Calculated properties

Task: estimate the SCAN result for a neutral vacancy on the S sublattice (V_S) (site 1 of 2) in Ti₄TeS₃ (P6̄m2) (32-atom cell).
Answer: DOS near EF (about ±0.4 eV) 0.718 states/eV per atom